DFT results

RPBE//rev-vdW-DF2 run on HCO adsorbed on Ru(10-15) with a precoverage of 8.9 CO nm⁻², 1.35 nm² cell (remark: the same calculation in rev-vdW-DF2 missed its lab check on clean surfaces; the layer rearranges into a higher form than its reference, and a lower one may exist; the search may have missed a lower arrangement of the layer) finished: ΔEf (vs. CH4(g), H2O(g), H2(g)) = 2.75 eV, E_ads − E_ads(clean surface), positive if weaker = 1.22 eV
RPBE + transition-state theory with a kT/h prefactor run on O-vacancy defect close to the Al2O3-on-In0.5Ga0.5As(001) interface (In0.5Ga0.5As termination: As), 1.8 Å into the amorphous Al2O3 from interface 1, the upper As-terminated (001) face of In0.5Ga0.5As against Al2O3, total charge 0, reaction: the O vacancy + H2 → 2 H on its cations (remark: one path at one site in one model; not checked against measurements) finished: log10(k_rev/s⁻¹) with zero-point energy correction at 125 °C = -8.4, log10(k_rev/s⁻¹) with zero-point energy correction at 400 °C = 0.5
r²SCAN ΔSCF run on amorphous gallium zinc oxide with an atomic Ga:Zn ratio of 2:1, nearest metal to an H on metal at interstitial H (charge -1) (remark: not checked against measurements; a learned potential made the glass; without the cell's charged background, about 0.2 eV higher per unit of positive charge; some sites include a lasting rearrangement of the glass; most sites probably have a lower form) finished: Ga 2p binding energy minus its mean value in the defect-free film (averaged over 24 Ga sites) = -0.27 eV, lowest Ga 2p binding energy shift among 24 Ga sites with respect to the Ga average in the defect-free film = -1.00 eV, maximum ΔEB(Ga 2p) over 24 Ga-occupied sites, referenced to the mean for Ga in the defect-free film = 0.25 eV, average Ga 2p BE shift for the 15 sites with 3 O and 1 H nearest neighbors (vs. the Ga mean in the defect-free film) = -0.13 eV, average Ga 2p BE shift for the 8 sites with 4 O and 1 H nearest neighbors (vs. the Ga mean in the defect-free film) = -0.44 eV, Zn 2p binding energy minus its mean value in the defect-free film (averaged over 8 Zn sites) = 0.11 eV
HSE06 ΔSCF on r²SCAN+rVV10 geometries run on hydroxylated monoclinic ZrO2(-111), with 4.5 bridging OH per nm², Ti atom (bonded to 4 Cl, and to 2 O of the surface) of intact adsorbed TiCl4, coverage 0.75 per nm² (remark: its lab check passed, but had no case like this; its calibration, in a metal, may not carry over; a bond of the surface opens; less sure, as electrons probably drifted into a level that the hole pulls down; less sure for a transition metal in a compound) finished: BE(Ti 2p3/2) relative to E_vac of the surface prior to adsorption (single-line experimental calibration) = 462.96 eV
HSE06 run on H at an interstitial site in amorphous In-Sn oxide (In:Sn = 5:1 at. ratio), 155-atom sample no. 4 (remark: a learned potential made the glass; not checked against measurements; the RPA puts such levels lower in energy) finished: energy below the CB edge at which the formation energies of the most stable +1 site and the most stable -1 site cross (hydride only for charge -1) = -1.34 eV, EC − ε(+1/-1) with each charge state at its lowest-energy site = -0.90 eV
r²SCAN run on amorphous indium zinc oxide with an atomic In:Zn ratio of 1:5, Zn atom (neighbours O at 1.96, 2.00 and 2.04 Å; H at 1.59 Å; nearest metal Zn at 2.72 Å; 1.59 Å from the defect) at an O vacancy with one H 3.5 Å away (charge -1; as H on metal; the missing O was bonded to 1 In and 3 Zn; the metals nearest to the vacant site are In at 1.6 Å, Zn at 1.9 Å, Zn at 2.6 Å, Zn at 2.6 Å and Zn at 3.0 Å) (remark: not checked against measurements; a learned potential made the glass; metals trap two of the electrons, and in HSE06 such forms are almost never as stable as charge +1; includes a lasting rearrangement of the glass; without the cell's charged background, about 0.2 eV higher per unit of positive charge; with the core hole its sign may differ) finished: initial-state contribution to the Zn 1s binding energy shift from the average over Zn atoms in the defect-free film = 0.46 eV, initial-state Zn 1s core-level shift (CLS) from the same atom's binding energy in the pristine structure = 0.40 eV
r²SCAN molecular dynamics run on Sb2Te3, Sb primary knock-on atom (PKA), tetradymite structure, bonded to 6 Te, 140-atom cell at 0 K, at r2SCAN+rVV10's lattice, kicked along [-0.84 1 -0.16 -0.28], 14° from pointing at a bonded neighbour, on a line that passes 0.8 Å from the Te atom 3.1 Å ahead, one trajectory after a recoil of 10.9 eV finished: ΔE_pot at 7.9 fs (relative to the pristine crystal) = 0.21 eV, ΔE_pot at 10.64 fs (relative to the pristine crystal) = 0.40 eV, ΔE_pot at 16.19 fs (relative to the pristine crystal) = 1.08 eV, ΔE_pot at 25.08 fs (relative to the pristine crystal) = 3.36 eV, ΔE_pot at 36.42 fs (relative to the pristine crystal) = 5.83 eV, ΔE_pot at 53.99 fs (relative to the pristine crystal) = 3.11 eV
HSE06 ΔSCF on r²SCAN+rVV10 geometries run on NH2-functionalized α-cristobalite SiO2(101) (4.9 groups/nm²), O atom (in O2; bonded to O; accepting an H bond from N) of reacted O3 (split into H2NO (with NH2 from the slab, with no bond to the surface) and O2 (on Si)), coverage 0.61 per nm² (remark: its lab check passed, but had no case like this; one of several forms of this termination; the surface is metastable, as it has a lower form; other products may be lower; less sure, as electrons probably drifted into a level that the hole pulls down) finished: BE(O 1s) relative to E_vac of the surface prior to adsorption (single-line experimental calibration) = 536.68 eV, O 1s core-level shift with respect to the substrate line = 0.38 eV
PBEsol ΔSCF on r²SCAN+rVV10 geometries run on monoclinic HfO2(-111) fluorinated to 18.3 F atoms/nm², C atom (bonded to O and Co; C-O 1.18 Å, C-Co 1.67 Å) of intact adsorbed CoCp(CO)2, coverage 0.76 per nm² (remark: its lab check passed, but had no case like this; the surface is metastable, as it has a lower form; a bond of the surface opens; less sure, as electrons probably drifted into a level that the hole pulls down) finished: BE(C 1s) relative to E_vac of the surface prior to adsorption (single-line experimental calibration) = 293.12 eV
PBEsol on r²SCAN geometries run on (2×1)-reconstructed Si(100) surface with one H per dimer atom, to which 3.4 HF per nm² are then added, recoil ejection of H from the surface, kick along the outward normal to the H atom, which has 1 H-Si bond to the surface and lies 1.92 Å below the highest atom, 1.18 nm² cell at 0 K (remark: the same calculation in r2SCAN missed its lab check on differences between elements' cohesive energies) finished: energy to remove a neutral H atom to infinity without relaxation = 3.51 eV
HSE06 run on InGaZnO4 [#10], Hf_In-Va_Ga associate, with its cations ordered, on the In site with 6 O neighbours at a mean 2.19 Å, net spin 3 μB at charge +3 and 2 μB at charge +2 (remark: the same atoms are lower as another defect; the spin is unsure; such values missed their lab check) finished: relaxation energy in charge state +3, from the equilibrium geometry of charge state +2 = 0.86 eV, HR factor, q = +3, starting at the q = +2 geometry = 31, effective vibrational quantum ħΩ at charge +3 along the generalized coordinate Q between charge states +3 and +2 = 22 meV, relaxation energy in charge state +2, from the equilibrium geometry of charge state +3 = 1.18 eV, HR factor, q = +2, starting at the q = +3 geometry = 35, effective vibrational quantum ħΩ at charge +2 along the generalized coordinate Q between charge states +3 and +2 = 29 meV
LDA run on In/Y co-doped rocksalt AlN with 4.17% In and 4.17% Y on the cation sites, stress-free, one quasi-random Al44In2Y2N48 cell (remark: the same calculation in r2SCAN+rVV10 missed its lab check) finished: relative energy with respect to the wurtzite phase = 263.0 meV per formula unit
r²SCAN with HSE06 band edges run on MgZnO2 [Pmc21], Re on Zn's site, an ordered alloy, in the growth that favours it most, with chemical potentials relative to the elements of 0 eV for Re and -0.82 eV for Zn (remark: the host itself is unstable; the chemical potentials are unsure; not checked against measurements) finished: defect formation energy at the valence band maximum (q = +2) = -2.03 eV, defect formation energy at the valence band maximum (q = +1) = 1.07 eV, defect formation energy at the valence band maximum (q = 0) = 4.21 eV, defect formation energy at the valence band maximum (q = -1) = 8.28 eV
r²SCAN ΔSCF run on zinc-blende CdTe [F-43m], Br on Te's site, charge +1, atom: Te with 4 Cd at 2.80 to 2.86 Å, 4.6 Å from the defect (remark: such values missed their lab check, which had only other elements) finished: Te 3d BE shift vs. pristine crystal = 0.31 eV, initial-state term of ΔEB(Te 3d) (defective minus perfect crystal) = 0.31 eV, ΔEB(Te 3d) due to final-state effects (vs. the pristine host) = 0.00 eV
one-shot HSE06 on r²SCAN+rVV10 orbitals and geometries run on a free-standing (110) film of 10 cation layers cut from rock salt (Fm-3m) AlN, 2×2 cell, with 2 H2O taken up on each face per 46 Å² cell (remark: not checked against measurements; sensitive to the arrangement of H) finished: ionisation potential shift relative to the clean slab (measured from the bulk valence band maximum, averaged over the two faces) = -1.61 eV
HSE06 run on hexagonal La2O3 [#164], point defect Cr_La, net spin 0 μB at charge +3 and 1 μB at charge +2 (remark: such values missed their lab check) finished: FWHM at 0 K of the luminescence from electron capture by a centre of charge +3 = 0.48 eV
r²SCAN run on ceria (CeO2) [Fm-3m], Ir on Ce's site (remark: this charge state isn't settled) finished: dNN(Ir–O) at q = -1 = 2.11 angstrom, Ir displacement from the ideal lattice site, charge state -1 = 0.00 angstrom, dNN(Ir–O) at q = -3 = 1.99 angstrom, Ir displacement from the ideal lattice site, charge state -3 = 1.33 angstrom
ωB97X-D3(BJ) run on Ni(acac)2 + SiH2Cl2 → Ni(SiHCl2)(acac) + Hacac (gas-phase silylation), Hacac: acetylacetone (enol), acac: acetylacetonate finished: bond distance d(H–Si) (reactant 2, reacting bond) = 1.47 angstrom, Mayer bond index for the H-Si bond that reacts in the second reactant = 0.94
r²SCAN+rVV10 run on anatase TiO2 supercell of 16 formula units with 1 Ti replaced by Pb and 2 H added interstitially, lowest arrangement found, stress-free, space group C2, the ideal anatase cell's axes a ≤ b (remark: not checked against measurements) finished: a-axis length = 3.765 angstrom, b = 3.765 angstrom, cell length c = 10.102 angstrom, formula-unit volume = 35.80 Å³, max. cell-angle deviation from 90° = 0.1 °
transition-state theory on rev-vdW-DF2 run on a single Rh adatom on bare β-Mo2N(001) (remark: the same calculation in r2SCAN+rVV10 missed its lab check on barriers) finished: Γ_hop per path in the second easiest direction at 25 °C = 1e-07 s⁻¹, Γ_hop per path in the second easiest direction at 100 °C = 0.00069 s⁻¹, Γ_hop per path in the second easiest direction at 250 °C = 16 s⁻¹, Γ_hop per path in the second easiest direction at 400 °C = 4100 s⁻¹
HSE06 run on periclase (MgO), Ga_Mg-Ga_Mg associate, charge -1, spin 1/2, about C2h symmetry, nucleus: Mg with 6 O at 2.07 to 2.12 Å, 4.23 Å from the atom with the most spin, mean of 2 alike (remark: this charge is never the stable one) finished: ²⁵Mg quadrupolar coupling constant CQ = -2.10 MHz, η = 0.20, atomic spin population (Voronoi partitioning) = 0.004 electrons, integrated s spin density inside the atomic PAW sphere = 0.001 electrons, integrated p spin density inside the atomic PAW sphere = 0.001 electrons
DD-r²SCAN run on beta-Si3N4, C_Si-Va_N associate, on the N site with 3 Si neighbours at a mean 1.74 Å, net spin 0 μB at charge -1 and 1 μB at charge -2, in a metastable form at charge -2 (remark: such values missed their lab check) finished: relaxation energy in charge state -1, from the equilibrium geometry of charge state -2 = 1.04 eV, HR factor, q = -1, starting at the q = -2 geometry = 20, effective vibrational quantum ħΩ at charge -1 along the generalized coordinate Q between charge states -1 and -2 = 45 meV, relaxation energy in charge state -2, from the equilibrium geometry of charge state -1 = 0.89 eV, HR factor, q = -2, starting at the q = -1 geometry = 18, effective vibrational quantum ħΩ at charge -2 along the generalized coordinate Q between charge states -1 and -2 = 41 meV
LAK on r²SCAN geometries run on amorphous In-Ga-Zn oxide (In:Ga:Zn = 4:2:3), O atom (bonded to 3 In; 3.26 Å from the defect) at interstitial H (charge +1; as a hydroxyl; nearest metals In at 2.6 Å, In at 2.7 Å, In at 2.8 Å, In at 2.9 Å and Ga at 3.1 Å) (remark: such values missed their lab check; a learned potential made the glass) finished: ¹⁷O QCC (C_Q) = 5.20 MHz
HSE06 run on β-Ga2O3 [#12], point defect W_Ga, charge +1, spin 1, on the Ga site with 6 O at a mean 2.00 Å, about C1 symmetry, nucleus: Ga with 6 O at 1.92 to 2.08 Å, 3.1 Å from the atom with the most spin finished: ⁶⁹Ga quadrupole coupling constant = 11.2 MHz, η = 0.11, atomic spin population (Voronoi partitioning) = 0.014 electrons, integrated s spin density inside the atomic PAW sphere = 0.011 electrons, integrated p spin density inside the atomic PAW sphere = 0.004 electrons, Nd↑ − Nd↓ in the atom's PAW sphere = 0.001 electrons
HSE06 on r²SCAN geometries run on a-InGaZnO (In:Ga:Zn = 1:1:2), Ga atom (bonded to 4 O; 3.39 Å from the defect) at interstitial H (charge +1; as a hydroxyl; nearest metals Zn at 2.4 Å, Zn at 2.6 Å, Ga at 2.6 Å, In at 2.8 Å and Ga at 2.8 Å) (remark: such values missed their lab check; a learned potential made the glass) finished: ⁷¹Ga quadrupolar coupling constant C_Q = -9.8 MHz
LAK on r²SCAN geometries run on amorphous In-Ga-Zn oxide (In:Ga:Zn = 1:4:1), O atom (neighbours Ga at 1.86 Å (which has 4 O), Ga at 1.89 Å (5 O), In at 2.08 Å (4 O); 3.21 Å from the defect) at an O vacancy holding one H (charge 0; as H on metal; the missing O was bonded to 1 In and 2 Ga; nearest metals Ga at 1.7 Å, Ga at 2.1 Å, In at 3.0 Å, Ga at 3.2 Å and Ga at 3.3 Å) (remark: a learned potential made the glass; it may ionize in a larger cell; this form is never the stable one in HSE06) finished: local s spin magnetization inside the PAW sphere = 0.006 electrons, p component of the local spin magnetization in the PAW sphere = 0.047 electrons
r²SCAN run on Bi at the coincidence boundary between Mo (110) and TiN (001), substituting on the most compressed Mo site, one solute atom per 0.84 nm², matched at 12:10 surface cells, rotated by 26.2°, TiN strained by -1.9% and -4.1% (remark: not checked against measurements; an idealized interface, with no sites tried inside the TiN) finished: E_seg relative to a substitutional site in bulk Mo (negative if bound) = -0.34 eV
r²SCAN+rVV10 run on Zr2Al2O7 in the amorphous state, one Ar atom, at one cell's lowest site, centred 2.15 Å from the nearest atom of the undisturbed glass, closest contact Ar to O 2.60 Å, at rest (remark: a learned potential made the glass) finished: ω_harm of the guest (highest mode, fixed host) = 210 cm^-1, harmonic wavenumber ν̃ of the 2nd highest guest mode in a rigid glass matrix = 180 cm^-1, 3rd highest harmonic eigenfrequency of the guest with the glass immobilised = 170 cm^-1
r²SCAN run on t-ZrO2 (space group P42/nmc) with 3.12% of the anion sites occupied by Se, stress-free, Zr32O62Se2 cell (remark: not checked against measurements; the tetragonal cell is distorted, and is tetragonal only on average; the cell is held, and may deform if free) finished: tr(ε∞)/3 = 5.24
DD-r²SCAN run on Si2N2O [#36], B_Si-B_Si associate, in its lowest form at each charge (remark: not checked against measurements) finished: relaxation volume for q = -1, EF at the VBM = -16.0 Å³, relaxation volume in charge state -1 with the Fermi level at the conduction band minimum = -26.1 Å³
r²SCAN run on ZrSi2 [#63], free-standing (110) nanofilm (thickness 1.91 nm), 32 atomic layers, both faces Si-terminated and cut 0.37 Å above the next Si layer, 300 K, current along [001], by projection on atomic spheres finished: G_layer/G_total (ballistic, layer 1 from the top, Si) = 5.0 %, G_layer/G_total (ballistic, layer 2 from the top, Si) = 3.0 %, G_layer/G_total (ballistic, layer 3 from the top, Si) = 3.6 %, G_layer/G_total (ballistic, layer 4 from the top, Zr) = 6.9 %, G_layer/G_total (ballistic, layer 5 from the top, Zr) = 7.4 %, G_layer/G_total (ballistic, layer 6 from the top, Si) = 1.4 %
rev-vdW-DF2 run on CH3F adsorbed on Al-terminated D023-ZrAl3(110) finished: adsorption zero-point energy difference, adsorbed minus free state = 0.03 eV, net Bader charge of the adsorbate = -0.10 e, adsorbate-induced work function change, one adsorbate per 1.47 nm² = -0.43 eV, maximum harmonic vibrational wavenumber of the adsorbate = 3080 cm^-1